Calculated properties

r2SCAN predicts that V5Mn2Zn3 [#123] (remark: the magnetic order is undecided) has a magnetic moment per atom of 0.03 μB/atom.